First-principles data

compound	system	theory	remark	transition-state energy (relative to the separated reactants) [eV]	activation barrier (from the adsorbed state) [eV]
clean TiN(100) surface	reaction Ru(cymene)(chd) → Ru(cymene)* + chd* (Ru(cymene)(chd) = (1,3-cyclohexadiene)(p-cymene)ruthenium) at a full inhibitor layer of acetic acid (bound by AcOH → C2H3O2* + ½ H2; 5.6 per nm²), less one molecule per cell,, slab cell with a surface area of 1.78 nm²	r2SCAN+rVV10	not checked against measurements; from a constrained structure, not a true saddle	4.30	5.40
amorphous HfO₂ with 6.7 OH per 100 Å² of surface	reaction O-[C3H9Si]* + InMe3 → O-InMe2* + [C3H9Si]Me (InMe3 = trimethylindium) at a full inhibitor layer of (dimethylamino)trimethylsilane (bound by SiMe3(NMe2) + H* → SiC3H9* + C2H7N; 2.5 per nm²), slab cell with a surface area of 1.19 nm²	HSE06-D3(BJ)//r2SCAN+rVV10	not checked against measurements; from a constrained structure, not a true saddle; one patch of a glass that a learned potential made	1.01	1.83